First-principles data

monoclinic PtGe13Si17P (#6) by r²SCAN => volume 20.9 Å³/atom